Calculated properties

r2SCAN meta-GGA run on LiSnBr3 (space group P21/m), (010) surface, 8.6 Å film finished: conduction band minimum below the vacuum level = 3.02 eV